formula	symmetry	system	method	atomic volume [A^3/atom]
PbAl2HfO6	I-42m	at 5 GPa	PBEsol	10